Computed values

Q: What does ωB97X-D3(BJ) give for the gas-phase conversion of GeCl₄ to GeCl₃OOH via protonolysis by H₂O₂ with release of HCl?
A: The singlet TS entropy relative to isolated reactants (T = 298 K, p = 1 bar) is -148.9 J/(mol K) and the ZPE(TS) − ΣZPE(isolated reactants) for the singlet path is -7.5 kJ mol⁻¹.

Task: estimate the ωB97X-D3(BJ) result for the gas-phase protolysis MoO2I2 + (CH3)2NNH2 → MoO2(CH3N(CH3)NH)I + HI.
Answer: singlet TS entropy relative to isolated reactants (T = 298 K, p = 1 bar) -198.0 J/(mol K) and ZPE(TS) − ΣZPE(isolated reactants) for the singlet path 1.1 kJ mol⁻¹

Task: estimate the ωB97X-D3(BJ) result for the gas-phase abstraction MoH2(EtCp)2 + H → MoH2(cyclo[C(CH2CH2)CHCHCHCH])(EtCp) + H2.
Answer: doublet TS entropy relative to isolated reactants (T = 298 K, p = 1 bar) -98.6 J/(mol K) and ZPE(TS) − ΣZPE(isolated reactants) for the doublet path -6.9 kJ mol⁻¹

Q: What does ωB97X-D3(BJ) give for the gas-phase protolysis Nb(NH2)2Cl3 + NH3 → Nb(NH2)3Cl2 + HCl?
A: The singlet TS entropy relative to isolated reactants (T = 298 K, p = 1 bar) is -155.2 J/(mol K) and the ZPE(TS) − ΣZPE(isolated reactants) for the singlet path is -6.6 kJ mol⁻¹.